According to DD-PBE0 on HSE06 geometries, the W_Hf-Sc_Hf complex in m-HfO2 (charge +2, spin 1/2, about C1 symmetry, nucleus: W with 7 O at 1.85 to 2.25 Å, part of the defect, 3.66 Å from the atom with the most spin) (remark: transition-metal guests' couplings missed their lab check; the PAW potential made test molecules' isotropic parts too large; the isotropic part lacks core polarization) has an A_iso(¹⁸³W) of -1.01 MHz.